DFT results

tetragonal MoPd₆Zn in P4/mmm, Nb incorporated on the Mo sublattice, 1 in every 4 substituted by DFT (PBEsol) -> energy of substitution -1.73 eV
rhombohedral InAl₄AsSb₄ in R3m, Sn incorporated on the In sublattice, 1 in every 4 substituted by SevenNet-0 (machine-learned potential) -> energy of substitution 0.32 eV
monoclinic Ra₃Mg₂Sb₄ in C2/m, Bi incorporated on the Sb sublattice (3-fold site), 1 in every 16 substituted by r2SCAN meta-GGA -> energy of substitution 0.37 eV
trigonal Hf₂Ta₂CN₃ in P3̄m1, vanadium incorporated on the Ta sublattice, 1 in every 8 substituted by MACE-MPA-0 (machine-learned potential) -> energy of substitution 0.54 eV
Cd2Hg3ZnS6 in P3m1, As substituting for S (site 5 of 6), 1 in 24 by HSE06 hybrid DFT (remark: doubtful: it includes the strain energy of another functional's geometry) -> energy of substitution 2.36 eV
rhombohedral Mg₃Zn₄S₂Se₅ in R3m, Sb incorporated on the S sublattice (next to 4 Zn), 1 in every 6 substituted by GAM (remark: doubtful: it includes the strain energy of another functional's geometry) -> energy of substitution 2.49 eV
monoclinic Au₇AgIn₂Sn₂ in C2/m, Ge incorporated on the Sn sublattice, 1 in every 4 substituted by r2SCAN meta-GGA (remark: doubtful: it includes the strain energy of another functional's geometry) -> energy of substitution 0.62 eV
hexagonal Ni₅Ge₃ in P6₃/mcm, Al incorporated on the Ge sublattice, 1 in every 12 substituted by r2SCAN meta-GGA -> energy of substitution -0.75 eV
rhombohedral CoTl₂GeO₆ in R3, Pb incorporated on the Tl sublattice (site 2 of 2), 1 in every 8 substituted by r²SCAN+rVV10 (remark: doubtful: it includes the strain energy of another functional's geometry) -> energy of substitution -0.43 eV
tetragonal TiCoNi₂Al₄ in P4/mmm, Hf incorporated on the Ti sublattice, 1 in every 4 substituted by DFT-LDA (remark: doubtful: it includes the strain energy of another functional's geometry) -> energy of substitution 0.47 eV
triclinic SnSi₅ in P1, As incorporated on the Si sublattice (site 8 of 10), 1 in every 30 substituted by PET-OMAD-S (machine-learned potential) -> energy of substitution 0.43 eV
CrB-type ScSi in Cmcm, Na substituting for Sc, 1 in 14 by DFT-LDA (remark: doubtful: it includes the strain energy of another functional's geometry) -> energy of substitution 2.64 eV
hexagonal Zr₅MnSb₃ in P6₃/mcm, Nb incorporated on the Zr sublattice (8-fold site), 1 in every 20 substituted by DFT (PBEsol) -> energy of substitution 0.85 eV
tetragonal ZrTa₂NbN₄ in P4mm, Hf incorporated on the Zr sublattice, 1 in every 4 substituted by MACE-MPA-0 (machine-learned potential) -> energy of substitution -0.29 eV
double perovskite La₂ZnTiO₆, Se incorporated on the O sublattice (site 3 of 3), 1 in every 24 substituted by MS0 (remark: doubtful: it includes the strain energy of another functional's geometry) -> energy of substitution 5.21 eV
hexagonal ScIr₆Si₄ in P6̄m2, Bi incorporated on the Si sublattice (6-fold site), 1 in every 12 substituted by DFT (PBEsol) -> energy of substitution 3.89 eV